DFT results

Task: estimate the r2SCAN+rVV10 result for Mg2Te3Zn in Cmc21, no. 36.
Answer: density 4.35 g/cm^3, E_hull (compound itself excluded from the hull) 14 meV/atom and E_coh 2.99 eV atom⁻¹

Q: What does DFT-r2SCAN give for ordered In0.5Al0.5Sb in I-42d, no. 122?
A: The elastic shear modulus is 27 GPa and the Young's modulus is 69 GPa.

Task: estimate the r2SCANh result for Ga16PN15 in Im-3m.
Answer: calculated band gap 0.70 eV

Task: estimate the DFT-HSE06 result for W10O29 in P2/m.
Answer: calculated band gap 0.00 eV

Task: estimate the DFT-r2SCAN result for AlC2Nb3 in P63/mmc, no. 194.
Answer: density 6.79 g/cm^3, E_hull (compound itself excluded from the hull) -1 meV/atom, E_coh 6.98 eV atom⁻¹ and DOS at the Fermi level 0.24 per eV per atom

Task: estimate the the study of doping limits (r2SCAN, against HSE06's band edges) result for Li2Mo3S4 in P1, no. 1.
Answer: depth of the n-type pinning level below the bottom of the conduction band 1.143 eV

Measurements on AgSbTe2 (Fm-3m) find a density of 7.12 g/cm³ (composition may be Ag19Sb29Te52).
Q: What does r2SCAN+rVV10 give for rhombohedral AgSbTe2?
A: The density is 7.24 g/cm^3, the E_hull (compound itself excluded from the hull) is 11 meV/atom, the E_coh is 2.84 eV atom⁻¹ and the DOS at the Fermi level is 0.25 per eV per atom.

Q: What does DFT-r2SCAN give for Al3Ir in P63/mmc, no. 194?
A: The V/N is 15.3 Å3/atom.

Task: estimate the DFT-r2SCAN result for DyGe2Ni(131) surface in Cmcm, no. 63 (spin-unpolarized).
Answer: vacuum work function 4.14 eV

Q: What does DFT-PBEsol give for Sb31Sc32Si in Im-3m, no. 229?
A: The E_f is -0.66 eV atom⁻¹.

Task: estimate the DFT-HSE06 result for GeIn2S in I-42d, no. 122.
Answer: calculated Eg (direct) 0.62 eV and calculated band gap with SOC 0.60 eV

Task: estimate the r2SCAN+rVV10 result for AcO3Ti in Pm-3m, no. 221.
Answer: bulk modulus K 190 GPa